Computed values

Crystal	Space group	Case	Functional	Defect formation energy [eV]
MgZnGa4O8	R3m	neutral O interstitial, 28-atom cell, from the pure elements	MACE-MPA-0 (machine-learned potential)	2.17
CeNi9Si2	I41/amd	neutral Ni-on-Si antisite, 24-atom cell, from the pure elements	SevenNet-0 (machine-learned potential)	1.90
Y₆AsSb₅	No. 12	neutral point defect Y_Sb (site 2 of 3), pure-element reservoirs, 36-atom supercell	MACE-MPA-0 (machine-learned potential)	3.99
Au₈Ge	No. 139	neutral point defect Ge_Au (next to 11 Au and 1 Ge), Ge-rich environment, 27 atoms per supercell	PET-OMat-S (machine-learned potential)	0.17